With r2SCAN, we obtain for a Zn atom (with a share of the trapped electrons; neighbours O at 1.94, 1.99 and 1.99 Å; nearest metal In at 2.58 Å; 2.2 Å from the defect) at an O vacancy with one H 2.7 Å away (charge -1; as H on metal; the missing O was bonded to 1 In and 3 Zn; the metals nearest to the vacant site are In at 1.4 Å, Zn at 2.2 Å, Zn at 2.4 Å, Zn at 3.0 Å and In at 3.2 Å) in amorphous InGaZnO4 (remark: a learned potential made the glass; metals trap two of the electrons, and in HSE06 such forms are almost never as stable as charge +1; includes a lasting rearrangement of the glass) a s-electron gain inside the atomic sphere vs. the same atom with no defect of 0.06. With r2SCAN, we obtain for a Ga atom (with a share of the trapped electrons; neighbours O at 1.93, 1.94 and 2.00 Å; nearest metal In at 2.66 Å; 2.24 Å from the defect) at an O vacancy holding one H (charge -1; as H on metal; the missing O was bonded to 2 In and 1 Ga; nearest metals In at 2.0 Å, Ga at 2.2 Å, In at 2.3 Å, In at 3.4 Å and Ga at 3.6 Å) in In-Ga-Zn oxide (amorphous, 3:1:1 metal atomic ratio) (remark: a learned potential made the glass; metals trap two of the electrons, and in HSE06 such forms are almost never as stable as charge +1) a s-electron gain inside the atomic sphere vs. the same atom with no defect of 0.07. Calculations on an In atom (with a share of the trapped electrons; neighbours O at 2.16, 2.25, 2.28 and 2.31 Å; nearest metal Zn at 3.08 Å; 3.91 Å from the defect) at interstitial H (charge -1; as a hydroxyl; nearest metals In at 2.6 Å, In at 2.7 Å, Ga at 2.7 Å, In at 2.8 Å and In at 3.0 Å) in In-Ga-Zn oxide (amorphous, 2:1:2 metal atomic ratio) with r2SCAN (remark: a learned potential made the glass; it may ionize in a larger cell; metals trap two of the electrons, and in HSE06 such forms are almost never as stable as charge +1; includes a lasting rearrangement of the glass) yield a s-electron gain inside the atomic sphere vs. the same atom with no defect of 0.22. With r2SCAN, we obtain for an In atom (with a share of the trapped electrons; neighbours O at 2.16, 2.17 and 2.57 Å; H at 1.74 Å; nearest metal In at 2.76 Å; 1.53 Å from the defect) at an O vacancy with one H 2.4 Å away (charge -1; as H on metal; the missing O was bonded to 2 In, 1 Ga and 1 Zn; the metals nearest to the vacant site are In at 1.5 Å, In at 1.8 Å, Zn at 2.6 Å, Ga at 2.9 Å and Zn at 3.7 Å) in In-Ga-Zn oxide (amorphous, 5:1:3 metal atomic ratio) (remark: a learned potential made the glass; it may ionize in a larger cell; metals trap two of the electrons, and in HSE06 such forms are almost never as stable as charge +1) a s-electron gain inside the atomic sphere vs. the same atom with no defect of 0.18. Calculations on a Ga atom (with a share of the trapped electrons; neighbours O at 1.87, 1.89 and 1.93 Å; nearest metal In at 2.69 Å; 1.6 Å from the defect) at an O vacancy (charge 0; the missing O was bonded to 1 In and 2 Ga; nearest metals Ga at 1.6 Å, In at 1.7 Å, Ga at 2.8 Å, Ga at 3.2 Å and Ga at 3.6 Å) in In-Ga-Zn oxide (amorphous, 2:3:1 metal atomic ratio) with r2SCAN (remark: a learned potential made the glass; includes a lasting rearrangement of the glass) yield a s-electron gain inside the atomic sphere vs. the same atom with no defect of 0.09. Calculations on a Ga atom (with a share of the trapped electrons; neighbours O at 1.93, 1.93 and 1.94 Å; nearest metal Zn at 2.47 Å; 1.46 Å from the defect) at an O vacancy (charge 0; the missing O was bonded to 2 Ga and 1 Zn; nearest metals Zn at 1.3 Å, Ga at 1.5 Å, Ga at 2.9 Å, Ga at 3.2 Å and Ga at 3.3 Å) in In-Ga-Zn oxide (amorphous, 1:4:1 metal atomic ratio) with r2SCAN (remark: a learned potential made the glass) yield a s-electron gain inside the atomic sphere vs. the same atom with no defect of 0.11. With r2SCAN, we obtain for an In atom (with a share of the trapped electrons; neighbours O at 2.17, 2.19, 2.19 and 2.36 Å; nearest metal In at 2.88 Å; 2.01 Å from the defect) at an O vacancy holding one H (charge -1; as H on metal; the missing O was bonded to 3 In; nearest metals In at 1.9 Å, In at 2.0 Å, In at 2.4 Å, In at 3.0 Å and Ga at 3.5 Å) in amorphous In-Ga-Zn oxide (In:Ga:Zn = 3:2:1) (remark: a learned potential made the glass; metals trap two of the electrons, and in HSE06 such forms are almost never as stable as charge +1) a s-electron gain inside the atomic sphere vs. the same atom with no defect of 0.11. With r2SCAN, we obtain for a Ga atom (with a share of the trapped electrons; neighbours O at 1.91, 1.92 and 1.95 Å; nearest metal In at 2.66 Å; 1.57 Å from the defect) at an O vacancy holding one H (charge -1; as H on metal; the missing O was bonded to 1 In and 2 Ga; nearest metals Ga at 1.6 Å, In at 1.7 Å, Ga at 2.2 Å, Ga at 3.3 Å and In at 3.4 Å) in amorphous In-Ga oxide (In:Ga = 1:5) (remark: a learned potential made the glass; metals trap two of the electrons, and in HSE06 such forms are almost never as stable as charge +1; includes a lasting rearrangement of the glass) a s-electron gain inside the atomic sphere vs. the same atom with no defect of 0.15. With r2SCAN, we obtain for a Ga atom (with a share of the trapped electrons; neighbours O at 1.84, 1.92 and 1.99 Å; nearest metal Ga at 2.52 Å; 3.95 Å from the defect) at interstitial H (charge -1; as a hydroxyl; nearest metals Ga at 2.4 Å, Ga at 2.5 Å, Ga at 2.6 Å, Ga at 2.8 Å and Zn at 3.0 Å) in a-Ga-Zn-O (cation ratio Ga:Zn = 2:1) (remark: a learned potential made the glass; metals trap two of the electrons; includes a lasting rearrangement of the glass) a s-electron gain inside the atomic sphere vs. the same atom with no defect of 0.11. Calculations on a Ga atom (with a share of the trapped electrons; neighbours O at 1.84, 1.94 and 1.95 Å; nearest metal Ga at 2.56 Å; 1.67 Å from the defect) at an O vacancy (charge 0; the missing O was bonded to 2 In and 2 Ga; nearest metals Ga at 1.5 Å, Ga at 1.7 Å, In at 2.5 Å, In at 2.7 Å and In at 3.6 Å) in a-In-Ga-O (cation ratio In:Ga = 3:1) with r2SCAN (remark: a learned potential made the glass) yield a s-electron gain inside the atomic sphere vs. the same atom with no defect of 0.10. Calculations on a Ga atom (with a share of the trapped electrons; neighbours O at 1.93, 1.93, 2.00 and 2.27 Å; nearest metal Ga at 2.56 Å; 1.59 Å from the defect) at an O vacancy (charge 0; the missing O was bonded to 1 In, 2 Ga and 1 Zn; nearest metals Ga at 1.6 Å, Ga at 1.6 Å, In at 2.2 Å, Zn at 2.4 Å and In at 3.7 Å) in amorphous In-Ga-Zn oxide (In:Ga:Zn = 2:1:1) with r2SCAN (remark: a learned potential made the glass) yield a s-electron gain inside the atomic sphere vs. the same atom with no defect of 0.07. With r2SCAN, we obtain for an In atom (with a share of the trapped electrons; neighbours O at 2.08, 2.08 and 2.15 Å; nearest metal In at 2.97 Å; 2.36 Å from the defect) at an O vacancy holding one H (charge -1; as H on metal; the missing O was bonded to 4 In; nearest metals In at 1.7 Å, In at 2.4 Å, In at 2.4 Å, In at 2.8 Å and Zn at 3.4 Å) in amorphous In-Zn oxide (In:Zn = 5:1) (remark: a learned potential made the glass; metals trap two of the electrons, and in HSE06 such forms are almost never as stable as charge +1) a s-electron gain inside the atomic sphere vs. the same atom with no defect of 0.13. With r2SCAN, we obtain for a Ga atom (with a share of the trapped electrons; neighbours O at 1.87, 1.97 and 2.01 Å; nearest metal Zn at 2.47 Å; 4.79 Å from the defect) at interstitial H (charge -1; as a hydroxyl; nearest metals Ga at 2.3 Å, Zn at 2.6 Å, In at 2.7 Å, Ga at 2.8 Å and In at 2.8 Å) in In-Ga-Zn oxide (amorphous, 3:1:2 metal atomic ratio) (remark: a learned potential made the glass; it may ionize in a larger cell; metals trap two of the electrons, and in HSE06 such forms are almost never as stable as charge +1) a s-electron gain inside the atomic sphere vs. the same atom with no defect of 0.16. With r2SCAN, we obtain for an In atom (with a share of the trapped electrons; neighbours O at 2.08, 2.15, 2.27 and 2.33 Å; nearest metal In at 2.83 Å; 1.94 Å from the defect) at an O vacancy (charge 0; the missing O was bonded to 2 In and 1 Ga; nearest metals In at 1.7 Å, In at 1.9 Å, Ga at 2.0 Å, In at 3.6 Å and In at 3.8 Å) in amorphous In-Ga oxide (In:Ga = 2:1) (remark: a learned potential made the glass) a s-electron gain inside the atomic sphere vs. the same atom with no defect of 0.11.